Simulation summary

With r2SCAN, we obtain for the (101) facet of Nb2Si (I4/mcm) (5.9-Å-thick slab) a vacuum work function of 3.80 eV. With r2SCAN, we obtain for the (010) surface of K2PbSn2Se4 (C2/m) (8.3 Å film) a theoretical direct band gap of 1.622 eV. With HSE06, we obtain for the (110) facet of RbHgBr3 (C2/m) (8.3-Å-thick slab) a theoretical E_gap of 3.78 eV. With PBEsol, we obtain for the (100) surface of Ta8Rh (I4/mmm) (9.7 Å film) a DOS within ~0.2 eV of E_F of 1.029 states/eV per atom. Calculations on Pd2Se3S (P-3m1) with PET-OMat-S (machine-learned potential) (remark: doubtful: it includes the strain energy of another functional's geometry) yield an enthalpy of mixing ΔH_mix from the P-3m1 end members PdSe2 and PdS2 of 3.588 meV per atom. Calculations on the (11-20) facet of LiVSe2 (R3m) (16.8-Å-thick slab) with HSE06 yield an ionization potential (IP) of 5.03 eV. With r2SCAN, we obtain for the neutral C vacancy (V_C) (next to 6 W) in NbWAlC (P-3m1) (periodic cell with 32 atoms) a mean radial shift ⟨Δr⟩ of the defect's first neighbours (negative if inward) of -0.131 Å and a max. displacement of host atoms of 0.131 Å. With HSE06, we obtain for Hf3NbC4 (Cmmm) a DOS within ~0.4 eV of E_F of 0.173 states/eV per atom. Calculations on the (110) facet of NbRu2Fe (P4/mmm) (6.6-Å-thick slab) with PBEsol yield a mean NN distance of 2.558 Å, a film thickness t from the outermost nuclear positions of 4.453 Å and a minimum distance between any two atoms of 2.464 Å. Calculations on YAg5Al7 (C2) with r²SCAN+rVV10+SOC yield a DOS within ~0.4 eV of E_F of 0.240 states/eV per atom. With PBEsol+D3(BJ)-ATM, we obtain for the (001) surface of Ba2P (Fd-3m) (13.1 Å film) a surface energy γ of 0.46 J m⁻². With PBEsol, we obtain for the (010) facet of SnBiSe3 (P2_1/m) (6.0-Å-thick slab) a surface energy γ of 0.44 J m⁻². With PBEsol+DMFT, we obtain for Nb3MnS6 (P6_322) a max. long-lived d moment (PM state) of 4.233 μ_B and a largest unscreened (instantaneous) d-shell local moment of 4.306 μ_B. With PBEsol, we obtain for the (110) facet of B2 ScZn (Pm-3m) (11.7-Å-thick slab) a DOS within ~0.2 eV of E_F of 1.034 states/eV per atom. Calculations on FeCo2Ni2 (R3m) with r2SCAN yield a unit-cell parameter a of 2.472 Å, a lattice constant c of 30.84 Å, a crystallographic density D_x of 8.888 g/cc, a mean NN distance of 2.472 Å and a minimum distance between any two atoms of 2.472 Å. Calculations on Sn substituting for Nb in CsNbCl6 (R-3m) (1 in 4) with r2SCAN yield a total magnetic moment per cell of 1 μ_B and a maximum site-projected spin moment of 0.108 μ_B.